Simulation summary

BaV₂F₆(112̄0) slab (P3̄1m), 11.0 Å thick film by r²SCAN (remark: not the ground state) => electron affinity 2.07 eV
Cs2CeCl6 (P-3m1), (0001) surface, 6.0 Å film by DFT-LDA => electron affinity 5.05 eV
dichlorodioxomolybdenum(VI), nitrogen at the oxygen position (N_O) (site 2 of 2) in a sheet, on 1 of 8 sublattice sites by HSE => electron affinity 7.29 eV
KO3I (P21/m), (100) surface, 8.3 Å film by GGA-PBEsol => electron affinity 2.81 eV
RaWF6 (R-3m), (11-20) surface, 3.8 Å film by HSE (remark: doubtful) => electron affinity 2.92 eV
Ge₄Si(001) slab (I4₁/amd), 14.0 Å film with H-terminated surfaces by GGA-PBEsol => electron affinity 3.74 eV
InGaSe₃ (Cmc2₁), ultrathin sheet, 1-layer-thick film by DFT-LDA => electron affinity 4.88 eV
Mg₂Cd₂STe₃(010) slab (Cm), 11.1 Å thick film by GGA-PBEsol => electron affinity 3.79 eV
CaPb₂Te₃(112̄0) slab (P3̄m1), 11.3 Å thick film by HISS => electron affinity 3.56 eV
InGaSSe(110) slab (Pmn2₁), 11.8 Å thick film by SCAN+rVV10 (remark: doubtful: the cells may differ in a second way, such as a distortion that only some of them made, so their differences needn't come from the stated change) => electron affinity 3.81 eV
Pt3SeS5 (Cm), sheet, 2 layers by r2SCAN+rVV10 (remark: doubtful) => electron affinity 4.50 eV
LaAuO3 (P21/m), (100) surface, 15.3 Å film by HSE => electron affinity 1.86 eV
GaAl₄P₂As₃(100) slab (Imm2), 7.9 Å thick film by MS0 => electron affinity 4.10 eV
AlHfNbO₆(100) slab (P4₂nm), 4.7 Å thick film by HISS+SOC => electron affinity 3.70 eV
PbAl₂TiO₆(001) slab (C2/c), 8.3 Å thick film by vdW-DF-C09 => electron affinity 3.64 eV
GaAl3As2Sb2 (P3m1), (11-20) surface, 8.3 Å film by MS1 => electron affinity 3.70 eV
CsCuSe(100) slab (Cmcm), 8.2 Å thick film by HSE => electron affinity 2.27 eV
CaO4Cl2, sheet by GGA-PBEsol => electron affinity 1.96 eV
scheelite-type lutetium lithium fluoride(101) slab, 9.2 Å thick film by GGA-PBEsol => electron affinity 1.70 eV
CaBiO₂I(100) slab (I4mm), 6.0 Å thick film by HSE => electron affinity 3.17 eV
SiGe (Pmma), (001) surface, 16.6 Å film, hydrogen-capped by SCAN+rVV10 => electron affinity 3.76 eV
Cd₃Hg₂SeTe₄(112̄0) slab (R3m), 6.8 Å thick film by r²SCAN => electron affinity 3.91 eV
Th2N2Se (P-3m1), (11-20) surface, 6.0 Å film by r2SCAN+SOC => electron affinity 2.30 eV
KCl₂(001) slab (C2/m), 8.8 Å thick film by GGA-PBEsol => electron affinity 4.54 eV